First-principles data

crystal & symmetry & system & theory & remark & result \\
\hline
solid In2(C2H6NO)2(Me)4 (C2H6NO has SMILES CN(C)[O-]) & - & molecular crystal, space group P21/c, 2 formula units per primitive cell, hypothetical packing copied from the Ga analogue & r²SCAN-D4//rev-vdW-DF2 & the same calculation in rev-vdW-DF2 missed its lab check on differences between like compounds; melting and decomposition are ignored; this method overstates metal-organics' vapor pressures, on average over tenfold; the real compound may be bridged, and far less volatile & log10 of the vapor pressure in Pa (25 °C) 0.2; log10 of the vapor pressure in Pa (75 °C) 2.6; log10 of the vapor pressure in Pa (125 °C) 4.4; sublimation temperature at a vapor pressure of 1 Torr 336 K \\
an O vacancy near the interface of HfO2 on Si(001) & - & 6.6 Å into the amorphous HfO2 from interface 2, the lower (001) face of Si against HfO2, at a site bonded to 3 Hf & HSE06 & one site in one model; this method missed its lab check & isotropic Hf-177 hyperfine coupling of the atom with the most spin (charge state +1) 419.6 MHz \\
amorphous In-Ga-Zn oxide (In:Ga:Zn = 2:1:1) & - & O atom (bonded to 1 In and 3 Zn; 3.08 Å from the defect) at interstitial H (charge -1; as H on metal; nearest metals Ga at 1.8 Å, In at 2.1 Å, Zn at 2.6 Å, Zn at 2.7 Å and In at 3.0 Å) & r2SCAN & not checked against measurements; a learned potential made the glass; usually not the lowest form at this charge; without the cell's charged background, about 0.2 eV higher per unit of positive charge; with the core hole its sign may differ & initial-state O 1s binding-energy shift (relative to its element's mean in the defect-free film) 0.22 eV; initial-state O 1s binding-energy shift (relative to the same atom without the defect) 0.02 eV \\
W(110) (clean surface) & - & reaction [S]* + Mo(CO)6 → [S]Mo(CO)5* + CO at a full inhibitor layer of benzenethiol (bound by PhSH → C6H5* + S* + ½ H2; 2.0 per nm²), 1.48 nm² cell & rev-vdW-DF2//r²SCAN+rVV10 & not checked against measurements; from a constrained structure, not a true saddle & transition-state energy (relative to the separated reactants) -0.24 eV; activation barrier (from the adsorbed state) 0.20 eV \\
gaseous GePhCl3 & - & name: trichloro(phenyl)germane & binary-encounter-Bethe (BEB) theory on Hartree-Fock orbitals with an ωB97M-V threshold & not checked against measurements & total electron-impact ionization cross section at 10 eV 0.0476 Å²; total electron-impact ionization cross section at 12 eV 0.656 Å²; total electron-impact ionization cross section at 15 eV 2.78 Å²; total electron-impact ionization cross section at 20 eV 7.99 Å²; total electron-impact ionization cross section at 30 eV 15.6 Å²; total electron-impact ionization cross section at 50 eV 21.9 Å² \\
HfO$_2$ (001) & P2$_1$/c, No. 14 & baddeleyite structure, axes a < b < c, β = 100°, 15.6 Å slab, relaxed in the 1×1 cell, cut between atomic planes 0.21 Å apart, with O outermost on both sides, for the outermost O atom & r2SCAN & - & outward displacement from the bulk site -0.13 Å; lateral displacement from the bulk site 0.49 Å; Bader charge -1.26 e; shortest O-Hf distance 1.988 Å \\
the aqueous reaction HCl + GaCl2(PH2)(H2O) → PH3 + GaCl3(H2O) & - & undissociated molecules at 1 mol/L in pure water, no explicit solvent & ωB97M-V/SMD//B3LYP-D4 & checked against only a few measurements & Gibbs energy of reaction at 25 °C -69.5 kJ/mol; electronic energy of reaction -68.1 kJ/mol \\
α-Ga$_2$O$_3$ & R-3c, No. 167 & Al$_{\mathrm{Ga}}$ center, neutral & PBEsol & - & on-site force constant of Al (softest direction) 15.5 eV/Å²; on-site force constant of Al (intermediate direction) 17.7 eV/Å²; on-site force constant of Al (stiffest direction) 17.7 eV/Å² \\
a-Si$_3$N$_4$ with an areal density of 4.3 per nm² for NH$_2$ and 4.3 per nm² for NH & - & reaction CH3O3S* + H* → MeSO3H at a full inhibitor layer of methanesulfonic acid (bound by MeSO3H + NH2* → CH3SO3* + NH3; 3.4 per nm²), 1.16 nm² cell & transition-state theory on r²SCAN+rVV10 & this method missed its lab check on layers' densities and losses; its edge-sharing tetrahedra may be unusually reactive; one patch of a glass that a learned potential made; the slab has a lower form & Arrhenius activation energy of desorption of the gaseous product (250 °C) 1.06 eV; log10 of the prefactor of desorption of the gaseous product in s⁻¹ (250 °C) 17.3; log10 of the rate constant of desorption of the gaseous product in s⁻¹ (250 °C) 7.1 \\
C & Fd-3m & Si on C's site, neutral, 1e20 defects/cm³ & HSE06 (partly with r²SCAN force constants) + T-matrix and Boltzmann transport & the same calculation in r2SCAN missed its lab check & reduction of the lattice thermal conductivity at 300 K 61 %; added thermal resistivity at 300 K 0.59 m K/kW \\
dissociation of adsorbed HCN into adsorbed CH and N on the Co/Si-terminated CoSi(100) surface & - & - & RPBE//rev-vdW-DF2 & not checked against measurements & reaction energy (each species adsorbed separately) 0.36 eV \\
the reaction POF3* → PF2O* + F* on Mo(110) & - & - & RPBE//rev-vdW-DF2 & not checked against measurements & reaction energy (each species adsorbed separately) -1.52 eV \\
Ti & P6$_3$/mmc, No. 194 & Cu interstitial migration & RPBE on r²SCAN geometries & not checked against measurements & solution energy at the highest saddle (against bulk Cu) 2.24 eV \\
wurtzite AlN & P6$_3$mc, No. 186 & In$_{\mathrm{Al}}$ center, neutral & PBEsol & - & on-site force constant of In (softest direction) 18.3 eV/Å²; on-site force constant of In (intermediate direction) 20.1 eV/Å²; on-site force constant of In (stiffest direction) 20.1 eV/Å² \\
wurtzite GaN co-doped with Zn (8.33% of cation sites) and Zr (8.33% of cation sites) & - & (0001) film at -2% biaxial strain, one quasi-random Ga40Zn4Zr4N48 cell, single domain & r2SCAN & not checked against measurements & piezoelectric constant e33 0.78 C/m²; piezoelectric constant e31 -0.65 C/m²; piezoelectric constant e15 -0.40 C/m²; piezoelectric constant e31,f of a clamped film -0.89 C/m² \\
F_O defect in amorphous InGaZnO$_4$ with a low mass density of 5.24 g cm⁻³ & - & at an O site originally bonded to Zn at 2.00 Å, In at 2.04 Å, In at 2.05 Å & r2SCAN & a learned potential made the glass; not checked against measurements; one site in one model; in a larger cell the conduction band may take its electrons & transition level below conduction band (+1/-1) -0.71 eV \\
reaction Cu(dmap)2* → Cu(CH3N(CH3)CH2CH(CH2)O)(dmap)* + H* on Al-terminated θ-CuAl2(001) precovered with 1.6 dmap per nm² & - & 1.83 nm² cell, dmap: 1-dimethylamino-2-propoxide & harmonic transition-state theory on optB88-vdW//rev-vdW-DF2 & the same calculation in rev-vdW-DF2 missed its lab check on clean surfaces' barriers; the surface itself rearranges; the layer rearranges into a higher form than its reference, and a lower one may exist; a lower path, on which other bonds change too, may exist; may be too fast, as any rise to the separated fragments isn't counted & log10 of the reaction probability per collision from the gas (300 °C, if the layer doesn't block it) 0.0 \\
silicon (100)-(2×1) surface in which every dimer carries one OH group and one hydrogen atom (OH always on the same side of the row) & - & bis(ethylcyclopentadienyl)ruthenium adsorbed on a full inhibitor layer of (dimethylamino)trimethylsilane (bound by SiMe3(NMe2) + H* → SiC3H9* + C2H7N; 3.4 per nm²), less one molecule per cell,, 1.18 nm² cell, gas at 10 Pa & transition-state theory on optB88-vdW//r²SCAN+rVV10 & not checked against measurements; with estimated vibrations & log10 of the equilibrium fractional coverage by the intact molecule, ignoring reactions (250 °C) -3.1 \\
SiMe3(NHSiMe3) adsorbed on α-cristobalite SiO2(101) with 4.9 single silanols per nm² & - & coverage 0.61 per nm², intact & HSE06-D3//r²SCAN+rVV10 & the same calculation in r2SCAN+rVV10 missed its lab check & adsorption energy (negative if bound) -0.99 eV \\
CH$_2$NH on Si-terminated MnP-type RhSi(011), axes b < a < c & - & - & optB88-vdW//rev-vdW-DF2 & the same calculation in rev-vdW-DF2 missed its lab check on binding energies & harmonic free energy of adsorption at 10 Pa (200 °C) -0.11 eV; harmonic free energy of adsorption at 10 Pa (300 °C) 0.17 eV; harmonic free energy of adsorption at 10 Pa (400 °C) 0.44 eV \\
bimolecular oxidative-addition reaction between Ni(PF$_3$)$_3$(g) and SiH$_2$Cl$_2$(g) producing Ni(SiH$_2$Cl)Cl(PF$_3$)$_3$(g) & - & - & ωB97X-D3(BJ) & a species has a lower, rearranged form & Si-Cl distance (broken bond, in the product) 4.44 Å; Si-Cl Mayer bond order (broken bond, in the product) 0.04; Ni-Si distance (new bond in the product) 2.22 Å; Ni-Si Mayer bond order (new bond in the product) 0.82; Ni-Cl distance (new bond in the product) 2.23 Å; Ni-Cl Mayer bond order (new bond in the product) 0.79 \\
missing O atom near the interface of an Al$_2$O$_3$ film on Al$_{0.25}$Ga$_{0.75}$N(0001) & - & 2.9 Å into the amorphous Al2O3 from interface 2, the N face, (000-1), of Al0.25Ga0.75N against Al2O3, at a site bonded to 3 Al & HSE06 & one site in one model; a metastable level; this method missed its lab check & vertical level above valence band of Al0.25Ga0.75N (charge +1 to 0) 2.93 eV; relaxation energy after the vertical transition (charge +1 to 0) 1.36 eV; vertical level above valence band of Al0.25Ga0.75N (charge 0 to +1) 0.29 eV; relaxation energy after the vertical transition (charge 0 to +1) 1.28 eV; mass-weighted displacement ΔQ between the charge states (+1/0) 1.8 amu^½ Å \\
fluorinated rutile SnO$_2$(110) (9.3 F/nm²) & - & ligand transfer F* + AlCl(CH3)2 → CH3* + AlFCl(CH3), which hands CH3 to a top Sn atom (originally bonded to 5 O and 1 F), 1.29 nm² cell & HSE06-D3(BJ)//r²SCAN+rVV10 & not checked against measurements; its electronic state is in doubt; sensitive to the slab's thickness & adsorption energy before reaction (negative if bound) -1.24 eV \\
surface step CH$_2$CHCH* + O* → CH$_2$CCH* + OH* on the (111) face of copper & - & - & RPBE//rev-vdW-DF2 & not checked against measurements & reaction energy (each species adsorbed separately) -0.15 eV \\
otherwise H-terminated Si(001)-(2×1) & - & reaction SiH3Cl(g) → SiH3* + Cl* (dissociative adsorption) at neighbouring atoms of two dimers in one row (bare Ge and bare Ge), 2.36 nm² cell & r²SCAN+rVV10 & - & zero-point correction to the activation barrier (from the adsorbed state) 0.01 eV; zero-point correction to the transition-state energy (relative to the separated reactants) 0.02 eV; zero-point correction to the adsorption energy before reaction 0.01 eV; zero-point correction to the reaction energy (from the separated reactants to the product) 0.01 eV \\
rutile (TiO$_2$) & - & Ga$_{\mathrm{Ti}}$ center, charge 0, spin 1/2, about C1 symmetry, nucleus: Ti with 6 O at 1.84 to 2.14 Å, 2.14 Å from the atom with the most spin & DD-PBE0 on HSE06 geometries & - & isotropic ⁴⁷Ti hyperfine coupling a 2.46 MHz; axial ⁴⁷Ti hyperfine coupling b (A∥ = a + 2b) -0.18 MHz; quadrupole coupling eQVzz/h of ⁴⁷Ti -14.1 MHz; net spin on the atom (in its Voronoi cell) -0.022 electrons \\
gaseous VO2(OH)⁻ & - & doublet, anion of: hydroxodioxovanadium & ωB97X-D3(BJ) & - & Hirshfeld charge on the V atom 0.35 e; Hirshfeld charge on each lone O on the central V -0.53 e; Hirshfeld charge on the hydroxo ligand -0.30 e; Hirshfeld spin population on the V atom 1.03; Hirshfeld spin population on each lone O on the central V -0.02; Hirshfeld spin population on the hydroxo ligand 0.01 \\
polar o-Hf$_{0.5}$Zr$_{0.5}$O$_2$ with 3.12% of the cations replaced by Pb and 1.56% of the O sites left vacant as compensation & - & stress-free, one quasi-random Zr16Hf15PbO63 cell, uniform polarization reversal through the tetragonal structure & r²SCAN+rVV10 & - & volume per cation site (at the transition state) 33.83 Å³; theoretical band gap (at the transition state) 3.38 eV \\
4H-SiC & - & Zn$_{\mathrm{i}}$ center, 4H polytype, charge +2, no free-carrier scattering, averaged over directions & r²SCAN + T-matrix and Boltzmann transport & this method missed its lab check on dopants that give free carriers; the defect's scattering is probably a little low & threshold defect concentration (lowering the lattice thermal conductivity at 300 K by 10%) 2.5e+18 cm⁻³; threshold defect concentration (lowering the lattice thermal conductivity at 300 K by 50%) 5.3e+19 cm⁻³ \\
an O vacancy with added H near the interface of amorphous SiO2 on amorphous InGaZnO4 & - & 0.3 Å into the amorphous SiO2 from interface 1 & r2SCAN & one site in one model; a nearby site is lower; a lower state of another sort isn't counted; the passivant doesn't stay bonded at the defect; its depth differs with its charge; not checked against measurements & passivation reaction energy (negative if exothermic) exchanging atoms with H2 molecules (Fermi level at mid-gap of amorphous InGaZnO4) -1.13 eV \\
gas-phase reaction SiHCl3 + HF → SiFCl3 + H2 & - & - & PBE0-D3(BJ) & not checked against measurements; the barrier from the reactants' complex may be much higher & activation enthalpy at 298 K (one step, from separated reactants) 132.7 kJ/mol; activation entropy at 298 K and 1 bar (one step, from separated reactants) -134 J/(mol K) \\
gaseous HfBr3 & - & - & PBE0-D3(BJ) & - & dipole moment 0.01 D; HOMO energy -6.07 eV; theoretical HOMO-LUMO gap 3.65 eV; zero-point energy 5.6 kJ/mol; standard entropy at 298 K 375 J/(mol K) \\